Simulation summary

We ran binary-encounter-Bethe (BEB) theory on Hartree-Fock orbitals with an ωB97M-V threshold on gaseous BCl(NMe2) (name: chloro(dimethylamido)boron) (remark: not checked against measurements) and found that its Maxwellian-averaged ionization rate coefficient at an electron temperature of 2 eV is 4.3e-16 m³/s, its Maxwellian-averaged ionization rate coefficient at an electron temperature of 3 eV is 2.8e-15 m³/s, its Maxwellian-averaged ionization rate coefficient at an electron temperature of 5 eV is 1.6e-14 m³/s and its Maxwellian-averaged ionization rate coefficient at an electron temperature of 10 eV is 8.4e-14 m³/s.

We ran binary-encounter-Bethe (BEB) theory on Hartree-Fock orbitals with an ωB97M-V threshold on gaseous ZnCl(OAc) (name: (acetato)chlorozinc) (remark: not checked against measurements) and found that its Maxwellian-averaged ionization rate coefficient at an electron temperature of 2 eV is 1.8e-16 m³/s, its Maxwellian-averaged ionization rate coefficient at an electron temperature of 3 eV is 1.7e-15 m³/s, its Maxwellian-averaged ionization rate coefficient at an electron temperature of 5 eV is 1.3e-14 m³/s and its Maxwellian-averaged ionization rate coefficient at an electron temperature of 10 eV is 7.3e-14 m³/s.

When gaseous Ti(OH)4 (name: tetrahydroxotitanium) is calculated with binary-encounter-Bethe (BEB) theory on Hartree-Fock orbitals with an ωB97M-V threshold (remark: not checked against measurements; Hartree-Fock's electronic state may differ from DFT's), the Maxwellian-averaged ionization rate coefficient at an electron temperature of 2 eV is 1.2e-16 m³/s, the Maxwellian-averaged ionization rate coefficient at an electron temperature of 3 eV is 1.2e-15 m³/s, the Maxwellian-averaged ionization rate coefficient at an electron temperature of 5 eV is 9.6e-15 m³/s and the Maxwellian-averaged ionization rate coefficient at an electron temperature of 10 eV is 5.8e-14 m³/s.

When gaseous TiCp2Cl2 (name: dichlorobis(cyclopentadienyl)titanium) is calculated with binary-encounter-Bethe (BEB) theory on Hartree-Fock orbitals with an ωB97M-V threshold (remark: not checked against measurements; Hartree-Fock's electronic state may differ from DFT's), the Maxwellian-averaged ionization rate coefficient at an electron temperature of 2 eV is 9.5e-16 m³/s, the Maxwellian-averaged ionization rate coefficient at an electron temperature of 3 eV is 7e-15 m³/s, the Maxwellian-averaged ionization rate coefficient at an electron temperature of 5 eV is 4.3e-14 m³/s and the Maxwellian-averaged ionization rate coefficient at an electron temperature of 10 eV is 2.1e-13 m³/s.

We ran binary-encounter-Bethe (BEB) theory on Hartree-Fock orbitals with an ωB97M-V threshold on gaseous SiH3(SMe) (name: (methanethiolato)silane) (remark: not checked against measurements) and found that its Maxwellian-averaged ionization rate coefficient at an electron temperature of 2 eV is 3.5e-16 m³/s, its Maxwellian-averaged ionization rate coefficient at an electron temperature of 3 eV is 2.7e-15 m³/s, its Maxwellian-averaged ionization rate coefficient at an electron temperature of 5 eV is 1.7e-14 m³/s and its Maxwellian-averaged ionization rate coefficient at an electron temperature of 10 eV is 8.2e-14 m³/s.

When gaseous ZnEtCl (name: chloro(ethyl)zinc) is calculated with binary-encounter-Bethe (BEB) theory on Hartree-Fock orbitals with an ωB97M-V threshold (remark: not checked against measurements), the Maxwellian-averaged ionization rate coefficient at an electron temperature of 2 eV is 2.2e-16 m³/s, the Maxwellian-averaged ionization rate coefficient at an electron temperature of 3 eV is 2e-15 m³/s, the Maxwellian-averaged ionization rate coefficient at an electron temperature of 5 eV is 1.4e-14 m³/s and the Maxwellian-averaged ionization rate coefficient at an electron temperature of 10 eV is 7.6e-14 m³/s.

We ran binary-encounter-Bethe (BEB) theory on Hartree-Fock orbitals with an ωB97M-V threshold on gaseous W(OH)3 (name: trihydroxotungsten) (remark: not checked against measurements; Hartree-Fock's electronic state may differ from DFT's; a ground state's spin is unsure) and found that its Maxwellian-averaged ionization rate coefficient at an electron temperature of 2 eV is 4.9e-16 m³/s, its Maxwellian-averaged ionization rate coefficient at an electron temperature of 3 eV is 2.9e-15 m³/s, its Maxwellian-averaged ionization rate coefficient at an electron temperature of 5 eV is 1.5e-14 m³/s and its Maxwellian-averaged ionization rate coefficient at an electron temperature of 10 eV is 7.1e-14 m³/s.

When gaseous Mo(CO)3(PH3) (name: tricarbonyl(phosphine)molybdenum) is calculated with binary-encounter-Bethe (BEB) theory on Hartree-Fock orbitals with an ωB97M-V threshold (remark: not checked against measurements; Hartree-Fock's electronic state may differ from DFT's), the Maxwellian-averaged ionization rate coefficient at an electron temperature of 2 eV is 1.1e-15 m³/s, the Maxwellian-averaged ionization rate coefficient at an electron temperature of 3 eV is 6e-15 m³/s, the Maxwellian-averaged ionization rate coefficient at an electron temperature of 5 eV is 2.9e-14 m³/s and the Maxwellian-averaged ionization rate coefficient at an electron temperature of 10 eV is 1.3e-13 m³/s.

When gaseous GaMe3(C2H4) (name: (ethylene)trimethylgallium) is calculated with binary-encounter-Bethe (BEB) theory on Hartree-Fock orbitals with an ωB97M-V threshold (remark: not checked against measurements), the Maxwellian-averaged ionization rate coefficient at an electron temperature of 2 eV is 5e-16 m³/s, the Maxwellian-averaged ionization rate coefficient at an electron temperature of 3 eV is 3.8e-15 m³/s, the Maxwellian-averaged ionization rate coefficient at an electron temperature of 5 eV is 2.4e-14 m³/s and the Maxwellian-averaged ionization rate coefficient at an electron temperature of 10 eV is 1.2e-13 m³/s.

We ran binary-encounter-Bethe (BEB) theory on Hartree-Fock orbitals with an ωB97M-V threshold on gaseous Ge(GeH3)Cl3 (name: trichloro(germyl)germane) (remark: not checked against measurements) and found that its Maxwellian-averaged ionization rate coefficient at an electron temperature of 2 eV is 2.5e-16 m³/s, its Maxwellian-averaged ionization rate coefficient at an electron temperature of 3 eV is 2.6e-15 m³/s, its Maxwellian-averaged ionization rate coefficient at an electron temperature of 5 eV is 2e-14 m³/s and its Maxwellian-averaged ionization rate coefficient at an electron temperature of 10 eV is 1.1e-13 m³/s.

When gaseous SbI2 (name: antimony diiodide) is calculated with binary-encounter-Bethe (BEB) theory on Hartree-Fock orbitals with an ωB97M-V threshold (remark: not checked against measurements), the Maxwellian-averaged ionization rate coefficient at an electron temperature of 2 eV is 1e-15 m³/s, the Maxwellian-averaged ionization rate coefficient at an electron temperature of 3 eV is 6.8e-15 m³/s, the Maxwellian-averaged ionization rate coefficient at an electron temperature of 5 eV is 3.5e-14 m³/s and the Maxwellian-averaged ionization rate coefficient at an electron temperature of 10 eV is 1.4e-13 m³/s.

When gaseous LuCl3 (name: lutetium trichloride) is calculated with binary-encounter-Bethe (BEB) theory on Hartree-Fock orbitals with an ωB97M-V threshold (remark: not checked against measurements; Hartree-Fock's electronic state may differ from DFT's), the Maxwellian-averaged ionization rate coefficient at an electron temperature of 2 eV is 1.9e-16 m³/s, the Maxwellian-averaged ionization rate coefficient at an electron temperature of 3 eV is 2e-15 m³/s, the Maxwellian-averaged ionization rate coefficient at an electron temperature of 5 eV is 1.6e-14 m³/s and the Maxwellian-averaged ionization rate coefficient at an electron temperature of 10 eV is 8.7e-14 m³/s.

We ran binary-encounter-Bethe (BEB) theory on Hartree-Fock orbitals with an ωB97M-V threshold on gaseous CrCl2 (name: chromium dichloride) (remark: not checked against measurements; Hartree-Fock's electronic state may differ from DFT's) and found that its Maxwellian-averaged ionization rate coefficient at an electron temperature of 2 eV is 1.8e-16 m³/s, its Maxwellian-averaged ionization rate coefficient at an electron temperature of 3 eV is 1.8e-15 m³/s, its Maxwellian-averaged ionization rate coefficient at an electron temperature of 5 eV is 1.3e-14 m³/s and its Maxwellian-averaged ionization rate coefficient at an electron temperature of 10 eV is 6.8e-14 m³/s.

We ran binary-encounter-Bethe (BEB) theory on Hartree-Fock orbitals with an ωB97M-V threshold on gaseous SnOI2 (name: diiodooxotin) (remark: not checked against measurements) and found that its Maxwellian-averaged ionization rate coefficient at an electron temperature of 2 eV is 5.5e-16 m³/s, its Maxwellian-averaged ionization rate coefficient at an electron temperature of 3 eV is 4.3e-15 m³/s, its Maxwellian-averaged ionization rate coefficient at an electron temperature of 5 eV is 2.6e-14 m³/s and its Maxwellian-averaged ionization rate coefficient at an electron temperature of 10 eV is 1.2e-13 m³/s.

When gaseous YH(OEt)2 (name: diethoxohydridoyttrium) is calculated with binary-encounter-Bethe (BEB) theory on Hartree-Fock orbitals with an ωB97M-V threshold (remark: not checked against measurements; Hartree-Fock's electronic state may differ from DFT's), the Maxwellian-averaged ionization rate coefficient at an electron temperature of 2 eV is 5.1e-16 m³/s, the Maxwellian-averaged ionization rate coefficient at an electron temperature of 3 eV is 3.8e-15 m³/s, the Maxwellian-averaged ionization rate coefficient at an electron temperature of 5 eV is 2.4e-14 m³/s and the Maxwellian-averaged ionization rate coefficient at an electron temperature of 10 eV is 1.2e-13 m³/s.

We ran binary-encounter-Bethe (BEB) theory on Hartree-Fock orbitals with an ωB97M-V threshold on gaseous AlF(OH)2 (name: fluorodihydroxoaluminium) (remark: not checked against measurements) and found that its Maxwellian-averaged ionization rate coefficient at an electron temperature of 2 eV is 3.6e-17 m³/s, its Maxwellian-averaged ionization rate coefficient at an electron temperature of 3 eV is 4.8e-16 m³/s, its Maxwellian-averaged ionization rate coefficient at an electron temperature of 5 eV is 4.6e-15 m³/s and its Maxwellian-averaged ionization rate coefficient at an electron temperature of 10 eV is 3.2e-14 m³/s.

When gaseous Se(OMe)2 (name: dimethoxoselenium) is calculated with binary-encounter-Bethe (BEB) theory on Hartree-Fock orbitals with an ωB97M-V threshold (remark: not checked against measurements), the Maxwellian-averaged ionization rate coefficient at an electron temperature of 2 eV is 3.8e-16 m³/s, the Maxwellian-averaged ionization rate coefficient at an electron temperature of 3 eV is 2.6e-15 m³/s, the Maxwellian-averaged ionization rate coefficient at an electron temperature of 5 eV is 1.5e-14 m³/s and the Maxwellian-averaged ionization rate coefficient at an electron temperature of 10 eV is 7.9e-14 m³/s.

When gaseous SiMe2(OSiMe3)2 (name: octamethyltrisiloxane) is calculated with binary-encounter-Bethe (BEB) theory on Hartree-Fock orbitals with an ωB97M-V threshold (remark: not checked against measurements), the Maxwellian-averaged ionization rate coefficient at an electron temperature of 2 eV is 4.3e-16 m³/s, the Maxwellian-averaged ionization rate coefficient at an electron temperature of 3 eV is 4.4e-15 m³/s, the Maxwellian-averaged ionization rate coefficient at an electron temperature of 5 eV is 3.5e-14 m³/s and the Maxwellian-averaged ionization rate coefficient at an electron temperature of 10 eV is 2.1e-13 m³/s.

When gaseous Cu(acac)(CNMe) (name: (acetylacetonato)(methyl isocyanide)copper) is calculated with binary-encounter-Bethe (BEB) theory on Hartree-Fock orbitals with an ωB97M-V threshold (remark: not checked against measurements; its ionization threshold is unsure; Hartree-Fock's electronic state may differ from DFT's), the Maxwellian-averaged ionization rate coefficient at an electron temperature of 2 eV is 7.8e-16 m³/s, the Maxwellian-averaged ionization rate coefficient at an electron temperature of 3 eV is 4.7e-15 m³/s, the Maxwellian-averaged ionization rate coefficient at an electron temperature of 5 eV is 2.6e-14 m³/s and the Maxwellian-averaged ionization rate coefficient at an electron temperature of 10 eV is 1.4e-13 m³/s.

When gaseous Si(allyl)(OMe)3 (name: (allyl)trimethoxysilane) is calculated with binary-encounter-Bethe (BEB) theory on Hartree-Fock orbitals with an ωB97M-V threshold (remark: not checked against measurements), the Maxwellian-averaged ionization rate coefficient at an electron temperature of 2 eV is 3.6e-16 m³/s, the Maxwellian-averaged ionization rate coefficient at an electron temperature of 3 eV is 3.1e-15 m³/s, the Maxwellian-averaged ionization rate coefficient at an electron temperature of 5 eV is 2.2e-14 m³/s and the Maxwellian-averaged ionization rate coefficient at an electron temperature of 10 eV is 1.3e-13 m³/s.

We ran binary-encounter-Bethe (BEB) theory on Hartree-Fock orbitals with an ωB97M-V threshold on gaseous Ga(OAc)3 (name: tris(acetato)gallium) (remark: not checked against measurements) and found that its Maxwellian-averaged ionization rate coefficient at an electron temperature of 2 eV is 2.4e-16 m³/s, its Maxwellian-averaged ionization rate coefficient at an electron temperature of 3 eV is 2.4e-15 m³/s, its Maxwellian-averaged ionization rate coefficient at an electron temperature of 5 eV is 1.9e-14 m³/s and its Maxwellian-averaged ionization rate coefficient at an electron temperature of 10 eV is 1.2e-13 m³/s.

We ran binary-encounter-Bethe (BEB) theory on Hartree-Fock orbitals with an ωB97M-V threshold on gaseous Sb(iPr)Cl2 (name: dichloro(isopropyl)antimony) (remark: not checked against measurements) and found that its Maxwellian-averaged ionization rate coefficient at an electron temperature of 2 eV is 4.2e-16 m³/s, its Maxwellian-averaged ionization rate coefficient at an electron temperature of 3 eV is 3.6e-15 m³/s, its Maxwellian-averaged ionization rate coefficient at an electron temperature of 5 eV is 2.4e-14 m³/s and its Maxwellian-averaged ionization rate coefficient at an electron temperature of 10 eV is 1.3e-13 m³/s.

We ran binary-encounter-Bethe (BEB) theory on Hartree-Fock orbitals with an ωB97M-V threshold on gaseous LaCl3(NHMe2) (name: trichloro(dimethylamine)lanthanum) (remark: not checked against measurements; Hartree-Fock's electronic state may differ from DFT's) and found that its Maxwellian-averaged ionization rate coefficient at an electron temperature of 2 eV is 4.8e-16 m³/s, its Maxwellian-averaged ionization rate coefficient at an electron temperature of 3 eV is 4.4e-15 m³/s, its Maxwellian-averaged ionization rate coefficient at an electron temperature of 5 eV is 3e-14 m³/s and its Maxwellian-averaged ionization rate coefficient at an electron temperature of 10 eV is 1.5e-13 m³/s.

When gaseous IrF2 (name: iridium difluoride) is calculated with binary-encounter-Bethe (BEB) theory on Hartree-Fock orbitals with an ωB97M-V threshold (remark: not checked against measurements; Hartree-Fock's electronic state may differ from DFT's), the Maxwellian-averaged ionization rate coefficient at an electron temperature of 2 eV is 7.7e-17 m³/s, the Maxwellian-averaged ionization rate coefficient at an electron temperature of 3 eV is 7.6e-16 m³/s, the Maxwellian-averaged ionization rate coefficient at an electron temperature of 5 eV is 6e-15 m³/s and the Maxwellian-averaged ionization rate coefficient at an electron temperature of 10 eV is 3.7e-14 m³/s.